Ca₅Al₂Bi₆ intermetallic (space group Pbam) | r2SCAN+rVV10 | aluminum 3p occupation number per atom 2.1 | bismuth 6s occupation number per atom 1.7 | bismuth 6s band centre (filled states only, valence band top at zero) -10.89 eV | bismuth 6p occupation number per atom 4.2 | bismuth 6p band centre (filled states only, valence band top at zero) -2.25 eV
MnAlPa₂O₈ (manganese aluminum protactinium oxide) (space group C2/m) | r2SCAN | protactinium 5f occupation number per atom 1.5 | protactinium 5f band centre (filled states only, valence band top at zero) -2.04 eV | oxygen 2p occupation number per atom 4.7 | oxygen 2p band centre (filled states only, valence band top at zero) -2.56 eV
ZrTi₂Ta intermetallic (space group P4/mmm) | r2SCAN | zirconium 4d occupation number per atom 3.2 | DOS-weighted average of E − E_F over occupied Zr 4d states -1.34 eV | titanium 3d occupation number per atom 2.9 | DOS-weighted average of E − E_F over occupied Ti 3d states -1.17 eV | tantalum 5d occupation number per atom 4.2 | DOS-weighted average of E − E_F over occupied Ta 5d states -1.53 eV
NaUO₂Br₂ (space group Amm2) | r2SCAN+U | bromine 4p occupation number per atom 5.5 | bromine 4p band centre (filled states only, valence band top at zero) -1.71 eV
NbVIr₂Ge₂ (niobium vanadium iridium germanide) (space group Pm) | r2SCAN | germanium 4s occupation number per atom 1.4 | germanium 4s band centre (filled states only, valence band top at zero) -9.04 eV | germanium 4p occupation number per atom 3.0 | germanium 4p band centre (filled states only, valence band top at zero) -3.30 eV
Rb₄SrCd₃F₁₂ (rubidium strontium cadmium fluoride) (space group Im-3m) | r2SCAN | rubidium 4p occupation number per atom 6.0 | rubidium 4p band centre (filled states only, valence band top at zero) -8.39 eV | cadmium 4d occupation number per atom 9.9 | cadmium 4d band centre (filled states only, valence band top at zero) -5.11 eV | fluorine 2p occupation number per atom 5.8 | fluorine 2p band centre (filled states only, valence band top at zero) -1.94 eV
SrThV₂O₈ (strontium thorium vanadium oxide) (space group I-4m2) | r2SCAN | thorium 6d occupation number per atom 1.3 | thorium 6d band centre (filled states only, valence band top at zero) -2.69 eV | thorium 5f occupation number per atom 0.6 | thorium 5f band centre (filled states only, valence band top at zero) -1.61 eV | vanadium 3d occupation number per atom 2.9 | vanadium 3d band centre (filled states only, valence band top at zero) -2.79 eV
WMoTe₃Se (space group P-6m2) | r2SCAN+rVV10 | tellurium 5p occupation number per atom 4.1 | tellurium 5p band centre (filled states only, valence band top at zero) -3.25 eV | selenium 4p occupation number per atom 4.2 | selenium 4p band centre (filled states only, valence band top at zero) -3.82 eV